DFT results

superlattice of alternating rutile TiO2 and ZrO2 layers in the (101) orientation, 3 and 1 cation planes in turn, stress-free, space group P21/c, the ideal rutile cell's axes, single domain at 0 K and fixed strain / LDA (remark: the same calculation in r2SCAN+rVV10 missed its lab check; the rutile cell can't hold a distortion that may lower it; undoped rutile TiO2 comes out much too soft) / Tr(ε_static)/3: 161 / static permittivity ε_⊥ perpendicular to the layers: 120 / ε_a(0): 121 / static ε_r along b: 203 / static dielectric tensor component ε_cc: 159